Computed values

We ran r²SCAN on HSE06 geometries on the fluorine–aluminum complex (F_i–Al_Ga) in GaN (gallium nitride) (charge 0, spin 1/2, about Cs symmetry) (remark: this charge is never the stable one) and found that its net spin on all the Al atoms is 0.00 electrons, its net spin on all the F atoms is 0.08 electrons, its net spin on all the Ga atoms is -0.01 electrons and its net spin on all the N atoms is 0.93 electrons.
We ran r²SCAN+rVV10 on AlN with dual cation substitution by Ca (16.7%) and Ti (16.7%) in the layered-hexagonal (h-BN-type) phase, layers held planar (clamped to the wurtzite phase's (0001) plane at 0% biaxial strain, one quasi-random Al32Ca8Ti8N48 cell) and found that its mean Bader charge of Al is 2.51 e, its mean Bader charge of Ca is 1.37 e, its mean Bader charge of Ti is 2.02 e and its mean Bader charge of N is -2.24 e.
When the VN/Al0.86Sc0.14N/VN stack in short circuit ((0001)-oriented wurtzite film, N-terminated (111) electrodes) (8 cation planes thick, ordered alloy with zigzag chains of the rarer cation, rock-salt VN strained to fit the film, abrupt single-domain model, planes counted from the interface that the polarization points away from) is calculated with r²SCAN+rVV10 (remark: not checked against measurements; an electrode reconstructed), the out-of-plane polar cation-anion offset in cation plane 1 is 0.52 Å, the out-of-plane polar cation-anion offset in cation plane 2 is 0.55 Å, the out-of-plane polar cation-anion offset in cation plane 3 is 0.56 Å, the out-of-plane polar cation-anion offset in cation plane 4 is 0.56 Å, the out-of-plane polar cation-anion offset in cation plane 5 is 0.56 Å and the out-of-plane polar cation-anion offset in cation plane 6 is 0.56 Å.
When gaseous YH(NEtMe)2⁺ (doublet, rearranged, cation of: bis(ethylmethylamido)hydridoyttrium) is calculated with ωB97X-D3(BJ), the Hirshfeld charge on the Y atom is 0.73 e and the Hirshfeld spin population on the Y atom is 0.03.
When an O atom (bonded to 2 In and 1 Ga; 3.15 Å from the defect) at interstitial H (charge -1; as a hydroxyl; nearest metals In at 2.4 Å, In at 2.7 Å, In at 2.8 Å, Ga at 2.9 Å and In at 3.4 Å) in In-Ga-Zn oxide (amorphous, 10:1:1 metal atomic ratio) is calculated with HSE06 on r²SCAN geometries (remark: such values missed their lab check; a learned potential made the glass; the structure isn't a minimum in HSE06; it may ionize in a larger cell; metals trap two of the electrons, and in HSE06 such forms are almost never as stable as charge +1; includes a lasting rearrangement of the glass), the quadrupole coupling C_Q of ¹⁷O is 5.65 MHz.
We ran rev-vdW-DF2//r²SCAN+rVV10 on the reaction O-H* + InMe3 → O-InMe2* + CH4 (first ligand exchange) on monoclinic HfO2(-111) surface, hydroxylated to 2.3 terminal OH nm⁻² and 2.3 bridging OH nm⁻², with 2.3 H2O nm⁻² (1.31 nm² cell) (remark: not checked against measurements; other bonds change too) and found that its adsorption energy before reaction (negative if bound) is -0.78 eV.
We ran HSE06 on r²SCAN geometries on a Zn atom (bonded to 4 O at 1.95 to 2.06 Å) in a-InZnO (In:Zn = 1:2) (defect-free, quenched sample 7) (remark: such values missed their lab check; a learned potential made the glass) and found that its quadrupole coupling C_Q of ⁶⁷Zn is 18.1 MHz.
When carbon substituting for oxygen together with added hydrogen near the amorphous Al2O3/amorphous InGa3Zn2O8 interface (1.0 Å into the amorphous InGa3Zn2O8 from interface 1) is calculated with HSE06 (remark: one site in one model; one charge is only metastable; the passivant doesn't stay bonded at the defect; includes a wider rearrangement of the stack; an unsure charge correction; its depth differs with its charge; this method missed its lab check), the transition level above valence band of amorphous InGa3Zn2O8 (+7/+6) is 4.61 eV.
We ran PBEsol on HSE06 geometries on a Si dangling bond (backed by two Ge and one O) with added S (charge -1; 0.9 Å into the amorphous SiO2 from the Si0.75Ge0.25/SiO2 interface at the channel's lower face; nearest its centre are S at 1.0 Å, Si at 1.0 Å and O at 2.2 Å) in a stack of HfO2/SiO2 on Si0.75Ge0.25(001) strained to Si (remark: atoms' shifts narrowly missed their lab check; one small model of the interface; the alloy is an ordered stand-in) and found that its initial-state Si 2p binding-energy shift caused by the defect (one atom 1.0 Å from the defect's centre) is -0.19 eV, its initial-state O 1s binding-energy shift caused by the defect (one atom 2.2 Å from the defect's centre) is -0.44 eV, its initial-state Ge 2p binding-energy shift caused by the defect (mean over 2 atoms 3.1 Å from the defect's centre) is -0.28 eV, its initial-state O 1s binding-energy shift caused by the defect (one atom 3.4 Å from the defect's centre) is -0.17 eV, its initial-state O 1s binding-energy shift caused by the defect (mean over 2 atoms 3.8 Å from the defect's centre) is -0.30 eV and its initial-state Si 2p binding-energy shift caused by the defect (one atom 3.8 Å from the defect's centre) is -0.27 eV.
We ran r2SCAN on a Zn atom (bonded to 3 O; to 4 O without the defect; 2.08 Å from the defect) at an O vacancy (charge 0; the missing O was bonded to 1 In and 3 Zn; nearest metals In at 1.8 Å, Zn at 1.9 Å, Zn at 2.1 Å, Zn at 2.7 Å and Zn at 3.7 Å) in amorphous In-Ga-Zn oxide (In:Ga:Zn = 5:1:6) (remark: such values missed their lab check; a learned potential made the glass) and found that its quadrupole coupling C_Q of ⁶⁷Zn is 27.7 MHz and its field-gradient asymmetry η is 0.44.
When an O atom (bonded to 3 Ga; 3.52 Å from the defect) at an O vacancy holding one H (charge +1; as H on metal; the missing O was bonded to 3 Ga; nearest metals Ga at 1.7 Å, Ga at 2.1 Å, Ga at 3.0 Å, Ga at 3.0 Å and Zn at 3.1 Å) in a-GaZnO (Ga:Zn = 2:1) is calculated with LAK on r²SCAN geometries (remark: such values missed their lab check; a learned potential made the glass), the quadrupole coupling C_Q of ¹⁷O is 4.93 MHz.
When the bilayer with SnS2 below and PtSSe above, AbC BaC stacking, PtSSe layered S-Pt-Se from the bottom (sites lettered from the bottom, anions in capitals, strained to a common lattice) is calculated with rev-vdW-DF2 (remark: not checked against measurements; sensitive to the choice of valence shells), the energy relative to AbC AcB stacking is -5.61 meV per unit cell and the interlayer spacing between the facing atomic planes is 2.801 Å.
When [Au(C2H3N3)(OH)](aq) + C2H2N3⁻(aq) ⇌ [Au(C2H2N3)2]⁻(aq) + H2O (ligand, in any protonation state: 1,2,4-triazole) is calculated with ωB97M-V/SMD//B3LYP-D4 with 12 explicit outer waters (remark: this method missed its lab check; the method's mean absolute error on like measurements is 2.5 log units), the log10 of the binding constant at 25 °C is 12.8 and the standard Gibbs energy of reaction at 25 °C is -73.0 kJ/mol.
When an ordered monolayer of the phosphonic acid C11H23O3P (R-PO(OH)2 → RPO3H* + ½ H2, R = undec-10-enyl) on bare Pt(111) (4.28 molecules per nm², 2 per cell) is calculated with rev-vdW-DF2 (remark: this kind of calculation missed its lab check), the monolayer thickness (from the uncoated surface's top atom to the molecules', not counting H) is 13.5 Å.
When a vacant N site with O introduced at the defect near the boundary between Si3N4 and (001)-oriented Si (2.1 Å into the amorphous Si3N4 from interface 1) is calculated with HISS (remark: one site in one model; a lower state of another sort isn't counted; not checked against measurements), the passivation reaction energy (negative if exothermic) exchanging atoms with O2 molecules (Fermi level at mid-gap of Si) is -6.35 eV and the passivation reaction energy (negative if exothermic) from H2O, releasing H2 (Fermi level at mid-gap of Si) is -3.59 eV.
When the decomposition of adsorbed Si3H8 to adsorbed SiH3SiHSiH3 and adsorbed H on silicon-terminated Mo3Si(110) with 8.9 preadsorbed silicon atoms per square nanometer (1.35 nm² cell) is calculated with harmonic transition-state theory on optB88-vdW//rev-vdW-DF2 (remark: the same calculation in rev-vdW-DF2 missed its lab check on clean surfaces' barriers; the barrier may be too low, as DFT didn't follow the whole path), the log10 of the forward rate constant in s⁻¹ (200 °C) is 7.8, the log10 of the forward rate constant in s⁻¹ (300 °C) is 8.5, the log10 of the forward rate constant in s⁻¹ (400 °C) is 9.0, the log10 of the backward rate constant in s⁻¹ (300 °C, per site at unit coverages) is 1.3 and the log10 of the reaction probability per collision from the gas (300 °C) is -1.9.
When the reaction CHCO* → CH* + CO* on Rh(100) is calculated with rev-vdW-DF2, the C-C distance in the transition state (breaking bond) is 1.59 Å, the magnitude of the transition state's imaginary frequency (rigid slab) is 186 cm-1, the net Bader charge on the adsorbate in the transition state is -0.52 e and the zero-point correction to the forward barrier is -0.05 eV.
We ran HSE06 on the yttrium–lanthanum complex (YAl–LaAl) in alpha-alumina in R-3c, rhombohedral (charge -1, spin 1/2, about C1 symmetry, nucleus: Al with 6 O at 1.83 to 2.01 Å, 2.98 Å from the atom with the most spin) (remark: the isotropic part lacks core polarization) and found that its principal ²⁷Al hyperfine value (smallest in size) is 17.6 MHz, its principal ²⁷Al hyperfine value (middle in size) is 18.0 MHz and its principal ²⁷Al hyperfine value (largest in size) is 19.0 MHz.
We ran r²SCAN with half a core hole on an O atom (neighbours Ga at 1.83 Å (which has 4 O), Ga at 1.88 Å (5 O), Ga at 1.95 Å (5 O)) in In-Ga-Zn oxide (amorphous, 1:4:1 metal atomic ratio) (defect-free, quenched sample 4, 1 eV broadening, energy scale calibrated to ZnO's measured peak) (remark: such values missed their lab check; a learned potential made the glass) and found that its onset of the O K-edge absorption (where the cross-section reaches 0.25 Mb) is 532.56 eV, its centroid of the O K-edge absorption (over 528 to 548 eV) is 539.87 eV, its peak energy of the O K-edge absorption (1st of 2 peaks) is 534.3 eV and its peak energy of the O K-edge absorption (2nd of 2 peaks) is 541.2 eV.
We ran r2SCAN on Co dopant at the coincident-lattice interphase boundary between Rh(111) and body-centred cubic Ta(110) (one solute atom per 0.75 nm², matched at 6:5 surface cells, rotated by 19.5°, Ta strained by -0.4% and -2.4%) (remark: this method missed its lab check; an idealized interface, with no sites tried inside the Ta; the host has moments that may be an artifact; the conductor would break within itself first) and found that its Rice-Wang change in the work of separation per solute atom (negative if embrittling) (solute on the Ta fracture surface) is 0.08 eV and its change in the work of separation per area (solute on the Ta fracture surface) is 0.02 J/m².
We ran r²SCAN with a full core hole on an O atom (neighbours Ga at 1.82 Å (which has 4 O), Ga at 1.91 Å (5 O), In at 2.17 Å (6 O)) in In-Ga-Zn oxide (amorphous, 2:3:1 metal atomic ratio) (defect-free, quenched sample 6, 1 eV broadening, energy scale calibrated to ZnO's measured peak) (remark: not checked against measurements; a learned potential made the glass) and found that its peak cross-section of the O K-edge absorption (1st of 2 peaks) is 1.03 Mb and its peak cross-section of the O K-edge absorption (2nd of 2 peaks) is 1.06 Mb.
When the gas-phase dissociative ionization e⁻ + Ti(OMe)3(OSiMe3) → Ti(OMe)3⁺ + OSiMe3 + 2 e⁻ is calculated with r²SCAN-D4//ωB97X-D3(BJ) (remark: not checked against measurements), the thermochemical threshold energy at 0 K is 11.28 eV.
When CCOH* → CCO* + H* on Al/Cu-terminated η2-CuAl(001) (axes b < c < a) is calculated with rev-vdW-DF2 (remark: not checked against measurements), the reaction energy (each species adsorbed separately) is -0.64 eV.
When SiH2Cl2* → SiH2Cl* + Cl* on Si-terminated C54-TiSi2(111) with preadsorbed CH3CH(CH3)O at 4.4 nm⁻² (1.36 nm² cell) is calculated with rev-vdW-DF2 (remark: this method missed its lab check on clean surfaces' barriers; the surface itself rearranges; the layer rearranges into a higher form than its reference, and a lower one may exist; the layer has a lower arrangement that the search missed; counts from the reactant's rearranged layer; the top may be too high, as its layer is in a higher form than the reactant's; the search may have missed a lower arrangement of the layer; getting through the layer probably has a higher barrier), the reverse activation barrier from the separately adsorbed products is 0.71 eV.